We ran rVV10 on C6H8Al2O4 (P-1) (remark: without LO-TO splitting) and found that its highest optical phonon frequency at Γ is 3517 1/cm. We ran vdW-DF3-opt2 on BaSrZn2Sn2 (P-3m1) and found that its calculated VBM–CBM gap is 0.00 eV. When Ti5Co (P4/mmm) is calculated with DFT-PBEsol, the B_0 is 132 GPa. We ran DFT-HSE06 on Ir2ZnGa (Fm-3m) and found that its calculated VBM–CBM gap is 0.00 eV. We ran MACE-MPA-0 (machine-learned potential) on RhCoRu2Ni2 (Cm) and found that its volume per atom is 12.6 Å³/atom. We ran DFT-r2SCAN on NiAg2CuO4 (P2/m) ((001) biaxial strain, ε_∥ = +1%, ε_⊥ = 0) and found that its electronic density of states near the Fermi level (within about 0.2 eV) is 0.287 states/eV per atom, its spin polarization near the Fermi level is 6.12 %, its maximum site-projected spin moment is 0.859 μB, its total energy per atom referenced to zero strain is 2.002 meV per atom and its average of the two in-plane principal stresses (tension taken as positive) is 3.116 GPa. When Sc8Ru2ZnCd (I4/mmm) is calculated with DFT-PBEsol (remark: doubtful), the total magnetic moment per atom is 0.10 μB per atom. When Ti3Te4 (R-3) (+2% (0001) biaxial strain) is calculated with DFT-HSE06, the total energy per atom referenced to zero strain is 2.511 meV per atom and the average of the two in-plane principal stresses (tension taken as positive) is 0.914 GPa.